Calculated properties

With r2SCAN+rVV10 with HSE06 band edges, we obtain for Heusler Co2MnGe(110)/tetragonal InGaP2(100) [zincblende (110)] (remark: this method failed a lab check: a barrier's change between two metals on one substrate) a Schottky barrier to the conduction band of 0.430 eV and a Schottky barrier to the valence band of 1.35 eV. With r2SCAN+rVV10, we obtain for a tetragonal CuAlSe2(101)/cubic Si(100) stack, lattice match 4 an ideal work of separation of 1.35 J m⁻², a minimum interfacial distance of 2.23 Å and an interfacial dipole of -0.0403 eV. Calculations on P6/mmm SrPd5(0001) on Pm-3m Sc3InN(100), fit 3 with r2SCAN+rVV10 yield an ideal work of separation of 4.11 J m⁻², a minimum interfacial distance of 2.16 Å and a Φ(film) − Φ(substrate) of 1.75 eV. Calculations on a hexagonal Mg(0001)/hexagonal Zr5Al3C(0001) stack with r2SCAN+rVV10 yield an ideal work of separation of 2.25 J m⁻², a minimum interfacial distance of 2.86 Å and a Φ(film) − Φ(substrate) of -0.362 eV. With r2SCAN+rVV10, we obtain for I4/mmm RbAgO(110) on I41/amd YPO4(100) an ideal work of separation of 0.527 J m⁻², a minimum interfacial distance of 2.66 Å and an interfacial dipole of -2.49 eV. With HSE06 + SOC, we obtain for AlN/GaN on Al0.35Ga0.65N(10−10) (remark: this method failed a lab check: barrier for holes) a VBM of the first layer relative to the second layer of -0.845 eV. When the interface of AlN with GaN (wurtzite) is measured, the valence band offset is 0.8 eV (GaN's edge is the higher, film, (0001) face, x-ray photoemission spectroscopy). Calculations on an α-CdP2(100)/orthorhombic Ag2O3(010) stack with r2SCAN+rVV10 yield an ideal work of separation of 5.10 J m⁻², a minimum interfacial distance of 1.51 Å and an interfacial dipole of -1.13 eV. Calculations on a rhombohedral RbYS2(10-14)/half-Heusler LiZnP(110) stack with r2SCAN+rVV10 with HSE06 band edges yield a VBM of the film relative to the substrate of -1.44 eV and a CBM of the film relative to the substrate of -0.0702 eV. Calculations on a hexagonal Hf(10-11)/tetragonal Pb2ZrTiO6(100) [perovskite (110)] stack with r2SCAN+rVV10 yield a minimum interfacial distance of 2.05 Å and an interfacial dipole of 0.568 eV. With r2SCAN+rVV10, we obtain for an orthorhombic Nb3B4(001)/rhombohedral BaTiO3(11-20) stack a minimum interfacial distance of 1.93 Å and an interfacial dipole of 0.578 eV. Calculations on barium gallium oxide (Ba3Ga4O9) [P-1] with HSE06 with spin-orbit coupling where it matters, at 300 K yield a conduction-band DOS effective mass from HSE06 of 0.39 m_0. With r2SCAN+rVV10 with HSE06 band edges, we obtain for P-3m1 MgAl2C2(0001) on Fm-3m CaSe(100) a VBM of the film relative to the substrate of 1.33 eV and a CBM of the film relative to the substrate of 1.01 eV. Calculations on AlPb in contact with a-Al2O3 with r2SCAN (remark: a learned potential made the glass) yield a vacuum work function of the electrode cleaved from the insulator of 3.98 eV and a work of separation W_sep without relaxation of 0.763 J m⁻². With r2SCAN+rVV10, we obtain for P63mc GaN(0001)B on P63/mmc MoS2(0001), fit 2 an ideal work of separation of 0.662 J m⁻², a minimum interfacial distance of 2.33 Å and an interfacial dipole of 0.327 eV. With r2SCAN+rVV10, we obtain for an orthorhombic NiSi(111)/cubic InAs(100) stack (remark: this method failed a lab check: work of separation) an ideal work of separation of 2.02 J m⁻². With r2SCAN+rVV10 with HSE06 band edges, we obtain for an orthorhombic TcP3(100)/monoclinic HfZrO4(001) [ferroelectric hafnia (100)] stack a VBM of the film relative to the substrate of 3.86 eV and a CBM of the film relative to the substrate of -0.905 eV. With r2SCAN with HSE06 band edges, we obtain for Ru2Si on Ge(111) a Schottky barrier to the conduction band of 0.776 eV and a Schottky barrier to the valence band of -0.123 eV. Calculations on cubic LaPd3(111)/hexagonal AlN(10-10) with r2SCAN+rVV10 with HSE06 band edges (remark: this method failed a lab check: a barrier's change between two metals on one substrate) yield a Schottky barrier to the conduction band of 3.31 eV and a Schottky barrier to the valence band of 2.33 eV. With r2SCAN+rVV10 with HSE06 band edges, we obtain for trigonal Co2AlSi2(11-20)/cubic Na2S(110), lattice match 3 (remark: this method failed a lab check: a barrier's change between two metals on one substrate) a Schottky barrier to the conduction band of 0.699 eV and a Schottky barrier to the valence band of 2.89 eV. With r2SCAN+rVV10, we obtain for a hexagonal Hf(0001)/hexagonal Ru(0001) stack, lattice match 4 an ideal work of separation of 5.44 J m⁻², a minimum interfacial distance of 2.54 Å and a Φ(film) − Φ(substrate) of -0.386 eV. Calculations on cubic MgAu(111)/orthorhombic AgCu2PS4(010) with r2SCAN+rVV10 with HSE06 band edges (remark: this method failed a lab check: a barrier's change between two metals on one substrate) yield a Schottky barrier to the conduction band of 1.32 eV and a Schottky barrier to the valence band of 1.18 eV. With r2SCAN+rVV10, we obtain for a trigonal Pr2O2S(0001)/cubic GaAs(111)B stack an ideal work of separation of 0.985 J m⁻², a minimum interfacial distance of 1.83 Å and an interfacial dipole of -0.786 eV. With r2SCAN+rVV10 with HSE06 band edges, we obtain for cubic ZrMo2(111)/cubic ZrO2(111) (remark: this method failed a lab check: a barrier's change between two metals on one substrate) a Schottky barrier to the conduction band of 0.834 eV and a Schottky barrier to the valence band of 4.16 eV. With r2SCAN+rVV10, we obtain for the Hf(0001)/polar orthorhombic hafnia-type HfO2(110) interface a film–substrate separation of 1.17 Å.